[anisotropic Eliashberg theory in PBEsol] Ti2Ag [I4/mmm]: superconducting critical temperature T_c (anisotropic Migdal–Eliashberg) = 0.0 K
[an optimally tuned hybrid (PBE-based, with a spin-orbit correction)] TiNa3RbS4 [#160]: calculated smallest vertical gap minus fundamental gap at the optimally tuned hybrid level = 0.08 eV
[HSE06 hybrid DFT] Ni3Cs2S4 [#194]: calculated bandgap energy = 2.4 eV
[r2SCAN meta-GGA] YP2O6F [Cmcm]: ΔE_f = -2.9 eV/atom
[rev-vdW-DF2] IrTlI6 [#148]: V/N = 36 A^3/atom
[r2SCAN+rVV10] AgNaO2 [#62]: magnetization M = 0.0 μ_B/atom
[the Bethe-Salpeter equation (on r2SCAN's bands)] ThO2 [Fm-3m]: total oscillator strength of the lowest bright exciton = 1.34 per nm³, singlet–triplet energy gap ΔE_ST = 234.9 meV, lowest singlet exciton binding energy from the Bethe–Salpeter equation = 0.630 eV, splitting between the lowest singlet and the lowest bright exciton = 183 meV
[r2SCAN+D4] Li3CuS2 [Ibam]: D_calc = 2.60 g/cm^3, energy relative to the most stable decomposition products = 18 meV/atom
[r2SCAN+rVV10] WNa2O4 [#15]: D_calc = 5.68 g/cm^3, energy relative to the most stable decomposition products = 55 meV/atom, cohesive energy (E_coh) = 5.45 eV/atom
[r2SCAN, of the electrons alone, at long wavelengths] Ti15Nd14O39S12 [#25]: RI = 2.431, refractive index anisotropy (Δn) = 0.050
[r2SCAN meta-GGA] RbAgBi2O4 [C2/m]: V/N = 21 A^3/atom
[HSE06 hybrid DFT] ScLaSe3 [#62]: calculated lowest direct bandgap = 2.26 eV